crystal & space group & theory & Eb^BSE (lowest singlet exciton) [eV] & first bright exciton energy above S1 [meV] & splitting between the lowest singlet and the first non-dark singlet [meV] & total oscillator strength of the first bright excitonic transition [per nm³] & first bright exciton's oscillator strength in its most strongly absorbed polarisation [per nm³] & ΔEST [meV] \\
\hline
orthorhombic Hg(NH2)Br & Pmma, no. 51 & the Bethe-Salpeter equation (on r2SCAN's bands) & 0.420 & 228 & 228 & 0.18 & 0.5 & 81.1 \\